compound, symmetry, theory, remark, result
WNi4, I4/m, r2SCAN + Boltzmann transport, this method missed its lab check, phonon-limited resistivity at 295 K (along a) 32.5 μΩ cm; phonon-limited resistivity at 295 K (along c) 18.4 μΩ cm; phonon-limited resistivity at 295 K (averaged over directions) 25.9 μΩ cm
YCoGe2, Cmcm, RPBE + Boltzmann transport, the same calculation in r2SCAN missed its lab check, phonon-limited resistivity at 295 K (along a) 21.4 μΩ cm; phonon-limited resistivity at 295 K (along b) 70.2 μΩ cm; phonon-limited resistivity at 295 K (along c) 16.9 μΩ cm; phonon-limited resistivity at 295 K (averaged over directions) 24.9 μΩ cm